Simulation summary

Task: estimate the r2SCAN with the RPA's correction result for a V_Pd× center in L21 ScPd₂Al.
Answer: energy of a vacancy of Pd with the RPA's correction 1.69 eV

Task: estimate the r2SCAN with the RPA's correction result for a neutral Pd vacancy in BaPd3Al2 (P6/mmm).
Answer: energy of a vacancy of Pd with the RPA's correction 2.13 eV

Q: What does r2SCAN with the RPA's correction give for a neutral Pd vacancy in HfPd2Au (I4/mmm)?
A: The energy of a vacancy of Pd with the RPA's correction is 2.54 eV.